Computed values

According to DD-RSH-CAM, S substituting for Br in EuBrI (Pnma) (1 in 8) has a calculated widest gap near the Fermi level of 3.392 eV, a calculated gap between filled and empty levels of 0.644 eV, a net spin moment of the cell of 57 μB and a largest spin moment on one atom of 7.006 μB.
According to r2SCAN meta-GGA, Ag$_{4}$PtCu$_{4}$ (I4/mmm, no. 139) has a volume of 14.6 Å³ per atom.